RPBE//rev-vdW-DF2 run on adsorbed SiCl(CH3)2 on Ru(0001) (remark: the same calculation in rev-vdW-DF2 missed its lab check) finished: formation energy with CH4(g), SiH4(g), HCl(g) and H2(g) as reference species = -0.71 eV
rev-vdW-DF2 run on dissociation of Al(CH3CH(CH2)CH3)3F* into Al(CH3CH(CH2)CH3)2F* and CH3CH(CH2)CH3* on Al-terminated Al3Ta(110) (remark: the barrier may be too low, as DFT didn't follow the whole path) finished: breaking Al-C bond distance at the TS = 2.79 angstrom, imaginary frequency of the transition state (magnitude, rigid slab) = 37 cm-1, q_Bader(ads) at the TS = -0.96 e, zero-point energy contribution to the forward activation barrier = 0.01 eV
RPBE run on Σ73 (981)[-111] symmetric tilt grain boundary in bcc Mo (remark: not checked against measurements) finished: W_sep (work of separation) = 4.12 J m⁻²
rev-vdW-DF2//r²SCAN+rVV10 run on bare (111) face of copper, reaction [I]* + Hf(NMe2)4 → NMe2* + [I]Hf(NMe2)3 (Hf(NMe2)4 = tetrakis(dimethylamido)hafnium) at a full inhibitor layer of iodoethane (bound by EtI → C2H5* + I*; 2.7 per nm²), simulation cell cross-section 1.48 nm² (remark: not checked against measurements) finished: overall energy change of reaction from isolated reactants to isolated products = 0.79 eV
r²SCAN+rVV10//rev-vdW-DF2 run on *SiI2OCH(CH2N(CH3)2)(CH3) dissociation to *dmap + *SiI2 on the Ni termination of δ-Ni2Si(100) (unit cell with b < a < c), dmap: 1-dimethylamino-2-propoxide (remark: not checked against measurements; a bond is so stretched that an adsorbate may be little more than its pieces) finished: Δ_rE for separately adsorbed species = 0.26 eV
r²SCAN+rVV10 run on freestanding (100)-oriented Hf0.5Zr0.5O2 thin film 6 cation layers thick, cut from the ferroelectric orthorhombic Pca2_1 phase, polar axis: c, cation order: alternating Hf/Zr planes, biaxial strain: -1.5%, adsorbates: none (remark: not checked against measurements) finished: effective coordination number (ECoN) of cation layer 1 from the positive polar face = 4.9, effective coordination number (ECoN) of cation layer 2 from the positive polar face = 6.2, effective coordination number (ECoN) of cation layer 3 from the positive polar face = 6.6, effective coordination number (ECoN) of cation layer 4 from the positive polar face = 6.6, effective coordination number (ECoN) of cation layer 5 from the positive polar face = 6.2, effective coordination number (ECoN) of cation layer 6 from the positive polar face = 4.8
PBEsol ΔSCF on r²SCAN+rVV10 geometries run on (101) surface of α-cristobalite SiO2 with a single-silanol density of 4.9 nm⁻², surface O atom (bonded to H and Si, and to Hf of the adsorbate; 0.1 Å above the adsorbate-free surface's top heavy atom) beside the adsorbed product of the step O-Hf(NEt2)3* + H → O-Hf(NEt2)2(NEtCHMe)* + H2 (earlier: Hf(NEt2)4 binds at O-H and loses NEt2 as HNEt2), 0.61 nm⁻² coverage (remark: its lab check passed, but had no case like this; the product may have lower forms) finished: BE(O 1s) relative to E_vac of the surface prior to adsorption (single-line experimental calibration) = 538.24 eV, ΔBE(O 1s) vs. the substrate peak = 0.30 eV
RPBE + defect scattering theory run on PdAl in P213, off-center Cl on Pd's site (remark: not checked against measurements) finished: residual resistivity per atomic percent in the dilute limit = 54.7 μΩ cm per at.%
transition-state theory on rev-vdW-DF2//r²SCAN+rVV10 (no better than guessing on published processes) run on bare W(110) vs. methylated a-SiO2 as a SiOCH model (2.8 nm⁻² Si-CH3, 1.4 nm⁻² OH), initial uptake of pentakis(dimethylamido)tantalum after the inhibitor acetylacetone (enol) (100 Pa; a layer with a one-molecule gap in each cell wherever it stays), P_prec = 10 Pa (remark: this method missed its lab check on sticking probabilities; first steps on ideal surfaces, not a film's selectivity; one patch of a glass that a learned potential made; the limits are for a further step that takes 1 s or no time; the slab may have a lower form; this approach missed its lab check on selectivity; uptake on W(110) is rough) finished: minimum log10 ratio of the uptake rate on W(110) to that on SiOCH at 350 °C = -15.5, upper limit of the log10 uptake-rate ratio W(110)/SiOCH at 350 °C = -14.0
CCSD(T)//PBE0-D3(BJ) run on gas-phase reaction SiH3N(C(CH3)(NCH(CH3)2))(CH(CH3)2) → CH3CH(CH3)NC(CH3)NC(CH3)CH3 + SiH4 (remark: the same calculation in ωB97M-V missed its lab check on main-group barriers) finished: activation enthalpy at 298 K (one step) = 233.9 kJ mol⁻¹
r²SCAN+rVV10 run on amorphous HfO2 with 6.7 F per nm² (remark: one small patch, and a learned potential made the glass; the surface is metastable, as it has a lower form; a thin slab's edges, which may be those of its other face) finished: valence band edge energy on the absolute vacuum scale = -7.08 eV, E_CBM − E_vac = -2.74 eV
LAK on r²SCAN geometries run on amorphous InGaZnO4 with a low mass density of 4.75 g cm⁻³, O atom (bonded to 2 Ga and 1 Zn at 1.81 to 1.98 Å), pristine structure from quench run 3 (remark: such values missed their lab check; a learned potential made the glass) finished: ¹⁷O NMR quadrupolar coupling parameter C_Q = 5.14 MHz
rev-vdW-DF2 run on hydrogen adatom on the clean ZrN (100) surface, adsorbate density 0.73 nm^-2 finished: shortest H(adsorbate)-Zr(surface) bond length = 1.95 angstrom
r2SCAN run on Mn substituting for Rh at the Σ3 (112)[1-10] symmetric tilt grain boundary in CsCl-type RhAl, substituting on the most compressed Rh site, one solute atom per 0.87 nm² (remark: not checked against measurements) finished: ΔE_seg from a substitutional site in bulk RhAl (negative = attractive) = 0.12 eV
HSE06 ΔSCF on r²SCAN geometries run on amorphous 1:4:1 indium-gallium-zinc oxide, Ga atom (with a share of the trapped electrons; neighbours O at 1.90, 1.91 and 1.98 Å; nearest metal Ga at 2.67 Å; 1.31 Å from the defect) at an O vacancy (charge 0; the missing O was bonded to 1 In and 2 Ga; nearest metals Ga at 1.3 Å, Ga at 1.7 Å, In at 2.5 Å, Ga at 3.1 Å and Ga at 3.4 Å) (remark: not checked against measurements; a learned potential made the glass) finished: ΔE_B(Ga 2p) with respect to the pristine-film Ga average = -0.07 eV
LAK on r²SCAN geometries run on amorphous 10:1:1 indium-gallium-zinc oxide, O atom (neighbours Ga at 1.80 Å (which has 3 O), In at 2.11 Å (5 O), In at 2.11 Å (5 O); 3.14 Å from the defect) at an O vacancy (charge +1; the missing O was bonded to 3 In and 1 Ga; nearest metals Ga at 1.9 Å, In at 2.3 Å, In at 2.5 Å, In at 2.8 Å and In at 3.5 Å) (remark: not checked against measurements; a learned potential made the glass; this form is never the stable one in HSE06) finished: one-third of the trace of the ¹⁷O hyperfine tensor = -42.9 MHz, ¹⁷O hyperfine coupling A_xx (smallest-magnitude principal value) = -35.2 MHz, intermediate-magnitude ¹⁷O A-tensor principal component = -35.5 MHz, principal ¹⁷O hyperfine coupling constant of largest magnitude = -58.0 MHz